Computed values

According to HISS, Ta<sub>2</sub>Rh<sub>2</sub>In in I4/mmm has a calculated band gap of 0.0 eV.